[MACE-MPA-0 (machine-learned potential)] La2Pd2Te (lanthanum palladium telluride) (P4/mbm): elastic constant C44 = 14.95 GPa, Poisson's ratio (Hill) = 0.371, longitudinal sound speed in the polycrystalline material = 3.137 km/s, transverse sound velocity vt of the polycrystalline aggregate = 1.418 km/s, Debye temperature from elastic wave velocities = 161.3 K
[vdW-DF-cx] intermetallic Ta8Ni3Pt (P422): volume = 15.8 Å³/atom